{"compound": "TiCu2", "space_group": "P6/mmm, hexagonal", "method": "SevenNet-l3i5 (machine-learned potential)", "bulk modulus B [GPa]": 136}